We ran r²SCAN ΔSCF on r²SCAN+rVV10 geometries on a surface Ta atom (bonded to 5 N, and to F of the adsorbate; 0.7 Å below the adsorbate-free surface's top heavy atom; one of 3 alike) beside reacted MoF6 (split into F5Mo (on N and Ta) and F (on Ta)) on clean c-TaN(100) with a distorted structure (coverage 0.65 per nm²) (remark: its lab check passed, but had no case like this; the thin slab distorts; the surface is metastable, as it has a lower form; the slab is probably too thin, so it may be 0.4 eV off; its calibration, in a metal, may not carry over; other products may be lower) and found that its core-level Ta 4f7/2 binding energy (from the Fermi level, calibrated to one measured line) is 24.10 eV.